Q: What does PBE give for Si3GeCSn (No. 8) (remark: doubtful)?
A: The average DOS within approximately ±0.4 eV of the Fermi level is 0.170 states/eV per atom.

Task: estimate the LDA result for the (001) B1 cadmium(II) oxide surface (thickness t = 16.3 Å).
Answer: average DOS within approximately ±0.2 eV of the Fermi level 0.049 states/eV per atom

Q: What does r2SCAN give for the (010) HfTiN surface (No. 65) (thickness t = 11.2 Å)?
A: The electron work function is 3.61 eV.

Q: What does PET-MAD-S 1.6 (machine-learned potential) give for RuPdGeSi (No. 4)?
A: The formation energy per atom is -0.45 eV atom⁻¹.

Q: What does PBE give for Pb substituting for Nb in Nb (Im-3m) (1 in 32)?
A: The average DOS within approximately ±0.4 eV of the Fermi level is 1.236 states/eV per atom.

Task: estimate the PBE result for InGaAlP3 (No. 156).
Answer: hole effective mass (harmonic mean over directions) 0.235 m_0, Hill-averaged shear modulus GH 41.52 GPa, polycrystalline Young's modulus (Hill) 104.4 GPa, elastic modulus C11 132.3 GPa and elastic modulus C12 42.97 GPa

Q: What does HSE06 give for the (010) Sc2Sb2SeTe5 surface (No. 8) (thickness t = 8.0 Å) (remark: doubtful: the step to a band edge, which was taken from another method's bands, may not hold here)?
A: The calculated minimum direct band gap is 0.743 eV.

Q: What does PBE+D3(BJ) give for Zn3SSeTe (No. 156)?
A: The effective mass of electrons is 0.12 m_0.

Task: estimate the HSE06@PBE result for a slab cut parallel to the (110) plane of cadmium telluride (with a thickness of about 9 Å).
Answer: calculated minimum direct band gap 2.013 eV

Q: What does PBEsol give for the (11-20) In2GaAl2P5 surface (No. 160) (thickness t = 8.0 Å)?
A: The electron affinity χ is 4.20 eV.

Q: What does PBE+D3(BJ) give for an ultrathin sheet of HfTiSSe3 (No. 6) (1L) (remark: doubtful)?
A: The average DOS within approximately ±0.2 eV of the Fermi level is 0.150 states/eV per atom.

Task: estimate the PBE result for the (001) calcium magnesium silicide surface (No. 62) (thickness t = 4.1 Å) (remark: doubtful: it includes the strain energy of another functional's geometry).
Answer: E_surf 0.78 J m⁻²

Task: estimate the PBEsol result for a slab cut parallel to the (111) plane of copper (thickness ~8 Å, Fe replacing the outermost Cu atoms).
Answer: average DOS within approximately ±0.2 eV of the Fermi level 1.006 states/eV per atom, spin polarisation near the Fermi level -56.28 % and maximum atom-resolved spin moment 2.539 Bohr magnetons

Q: What does PBEsol give for a Sb substitutional on Ge in Cd2Zn2SiGeS8 (No. 12) (site fraction 1/4) (remark: doubtful: the moment doesn't fit the electron count, so bands are partly filled on this k-mesh)?
A: The net μ_spin per cell is 0.750 Bohr magnetons and the maximum atom-resolved spin moment is 0.121 Bohr magnetons.

Task: estimate the PW91 result for N substituting for O in alpha-quartz GeO2 (P3221) (16.7% N).
Answer: net μ_spin per cell 1 Bohr magnetons and maximum atom-resolved spin moment 0.580 Bohr magnetons

Q: What does HSE06@PBE give for a neutral Si antisite on the Sn site in Mg2SnSiN4 (No. 82) (40 atoms/cell)?
A: The calculated largest gap near EF is 3.346 eV and the calculated HOMO-LUMO energy gap ΔEHL is 3.346 eV.